Computed values

- InGaSTe [P-3m1], -0.5% biaxial strain in the (0001) plane: r2SCAN+D3(BJ) strain perpendicular to the (0001) plane 0.342 %
- ordered AlAs$_{0.4}$P$_{0.6}$ [No. 160], -1.5% biaxial strain in the (0001) plane: DFT (r2SCAN) strain perpendicular to the (0001) plane 0.767 %
- KInC$_{2}$O$_{6}$ [No. 148], +0.8% biaxial strain in the (0001) plane: DFT (r2SCAN) strain perpendicular to the (0001) plane -1.181 %
- BaSr$_{2}$ZrAl$_{2}$O$_{9}$ [No. 164], +1% biaxial strain in the (0001) plane: DFT (r2SCAN) strain perpendicular to the (0001) plane -0.692 %
- cesium hexabromotungstate(V) [No. 166], +1.5% biaxial strain in the (0001) plane: DFT (r2SCAN) strain perpendicular to the (0001) plane -0.485 %
- Ag$_{3}$TaSSe$_{3}$ [No. 160], -2.25% biaxial strain in the (0001) plane: DFT (r2SCAN) strain perpendicular to the (0001) plane 2.485 %
- hexagonal molybdenum(IV) telluride, -1% biaxial strain in the (0001) plane: r2SCAN+rVV10 strain perpendicular to the (0001) plane 0.526 %
- CaZn$_{3}$SeTe$_{3}$ [No. 160], +1.6% biaxial strain in the (0001) plane: DFT (r2SCAN) strain perpendicular to the (0001) plane -1.069 %
- ordered Sn$_{0.5}$Ge$_{0.5}$ [No. 164], -0.8% biaxial strain in the (0001) plane: DFT (r2SCAN) strain perpendicular to the (0001) plane 0.363 %
- SrGaB$_{2}$O$_{6}$ [No. 148], +0.5% biaxial strain in the (0001) plane: DFT (r2SCAN) strain perpendicular to the (0001) plane -0.724 %
- InGaBP3 [P63mc], -2% biaxial strain in the (0001) plane: DFT (r2SCAN) strain perpendicular to the (0001) plane 0.684 %
- ordered Sn$_{0.125}$Si$_{0.875}$ [No. 156], +1.2% biaxial strain in the (0001) plane: DFT (r2SCAN) strain perpendicular to the (0001) plane -0.357 %
- YNi$_{3}$Cu$_{2}$ [No. 191], +0.75% biaxial strain in the (0001) plane: DFT (r2SCAN) strain perpendicular to the (0001) plane -0.517 %
- BaPbBO$_{3}$Br [No. 143], +1.2% biaxial strain in the (0001) plane: DFT (r2SCAN) strain perpendicular to the (0001) plane -1.200 %
- ilmenite sodium metaniobate, +1% biaxial strain in the (0001) plane: DFT (r2SCAN) strain perpendicular to the (0001) plane -0.629 %
- ordered Ga$_{0.5}$Al$_{0.5}$Sb [No. 160], -1.2% biaxial strain in the (0001) plane: DFT (r2SCAN) strain perpendicular to the (0001) plane 0.604 %
- TaMoS$_{3}$Te [No. 156], -2% biaxial strain in the (0001) plane: r2SCAN+D3(BJ) strain perpendicular to the (0001) plane 0.879 %
- trinickel carbide [No. 167], +2.4% biaxial strain in the (0001) plane: DFT (r2SCAN) strain perpendicular to the (0001) plane -2.540 %
- Hf5S3Se5Te2 [P3m1], +4.5% biaxial strain in the (0001) plane: r2SCAN+D3(BJ) strain perpendicular to the (0001) plane -2.276 %
- KNa$_{2}$BiBr$_{6}$ [No. 146], -0.8% biaxial strain in the (0001) plane: hybrid DFT (HSE06) strain perpendicular to the (0001) plane 0.817 %
- CuInAl$_{3}$GaO$_{8}$ [No. 160], -1.5% biaxial strain in the (0001) plane: hybrid DFT (HSE06) strain perpendicular to the (0001) plane 1.059 %
- B$_{2}$NP [No. 160], -0.75% biaxial strain in the (0001) plane: DFT (r2SCAN) strain perpendicular to the (0001) plane 0.175 %
- MgZnSeTe [No. 160], -1.6% biaxial strain in the (0001) plane: DFT (r2SCAN) strain perpendicular to the (0001) plane 1.086 %
- Na$_{2}$LiRhH$_{6}$ [No. 164], -1.6% biaxial strain in the (0001) plane: hybrid DFT (HSE06) strain perpendicular to the (0001) plane -0.069 %